compound	symmetry	functional	result
GeOSe	Cc	r²SCAN	hole effective mass at 5° from the normal to the ab plane 0.85 m_0; b-axis hole effective mass 1.1 m_0; hole effective mass at 5° from the a axis 2.2 m_0
Ba2H3Cl	P-3m1	HSE	calculated band-gap energy 3.0 eV
KI2	C2/m	r²SCAN+rVV10	hole mass m_h at 10 degrees from [10−1] 0.21 m_0; b-axis hole effective mass 5.6 m_0; hole effective mass at 22° from the normal to the ab plane 7.1 m_0
Ti3RuO8	Immm	r²SCAN	d ln μ/d ln V of the magnetic moment μ 0.29; hydrostatic bulk modulus 241 GPa
Mg6AgGa	I4/mmm	r²SCAN	unscreened Drude plasma energy 7.08 eV; minimum unscreened ħω_p over polarizations 6.95 eV; lowest plasmon energy ħω_pl 11.24 eV; plasmonic FOM (−Re ε/Im ε) at 633 nm 2.1; solar absorptance of an opaque sample 14 %; visible transmittance T_vis at a film thickness of 10 nm 19 %
Nb2W6Mo3	C2/m	r²SCAN	stiffness coefficient c44 142 GPa; stiffness coefficient c55 140 GPa; stiffness coefficient c66 126 GPa; stiffness coefficient c15 21.5 GPa; stiffness coefficient c25 -22.4 GPa; stiffness coefficient c35 5.2 GPa
Tb2Co(SO4)2(TeO3)2	P-1	r²SCAN+U	average on-site plus induced spin moment μ_s per Co 3 μ_B
ZrAu2Zn2	Cmcm	r²SCAN	calculated band-gap energy 0.0 eV
NbW4	C2/m	r²SCAN	principal component of the electric field gradient at the niobium site 3.25 ×10²¹ V/m²; quadrupole asymmetry parameter for niobium 0.22; absolute value of the nuclear quadrupole coupling constant of niobium 25.1 MHz; highest NQR transition frequency for Nb 4.17 MHz
Ca3Au3Si	C2/m	r²SCAN	CIE L* 76; CIE a* 2; CIELAB b* 4; chroma C* 4
BiMnTeO6	P2_1/c	r²SCAN+U	K/G 2.02; longitudinal speed of sound 5.23 km s⁻¹; speed of sound (transverse waves) 2.86 km s⁻¹; average acoustic velocity 3.18 km s⁻¹; θ_D 402 K; amorphous limit of the lattice thermal conductivity 1.1 W/mK
TlMnGe2Br8	P-1	r²SCAN+U+rVV10	average QTAIM atomic volume of Tl 33.2 Å3; average QTAIM atomic volume of Mn 11.0 Å3; average QTAIM atomic volume of Ge 20.8 Å3; average QTAIM atomic volume of Br 35.0 Å3